First-principles data

We ran DFT (PBEsol) on a 2D slab of Sn$_{4}$SeS$_{7}$ (remark: doubtful) and found that its CBM depth below vacuum is 5.19 eV. We ran DFT (r2SCAN) on a 2D slab of HfSeTe and found that its CBM depth below vacuum is 4.71 eV. We ran HSEsol on a 2D slab of hafnium sulfide (HfS$_{3}$) (on the lattice of TiS3) (remark: doubtful: the step to a band edge, which was taken from another method's bands, may not hold here) and found that its CBM depth below vacuum is 4.88 eV. When a sheet of VSSe (-1% biaxial strain in its plane) is calculated with hybrid DFT (HSE06) (remark: doubtful), the CBM depth below vacuum is 5.51 eV. When a 2D slab of HfSn$_{2}$S$_{5}$Se (-1.2% biaxial strain in its plane) is calculated with PBE0@PBE, the CBM depth below vacuum is 4.83 eV. When a 2D slab of GeSb$_{2}$Te$_{4}$ is calculated with DFT (LDA) (remark: doubtful), the CBM depth below vacuum is 4.56 eV. When a 2D slab of lead selenide (PbSe) (on the lattice of SnSe) is calculated with DFT (PBE), the CBM depth below vacuum is 3.22 eV. When a 2D slab of BiSbSTe$_{2}$ is calculated with DFT (PBE) (remark: doubtful), the CBM depth below vacuum is 4.16 eV.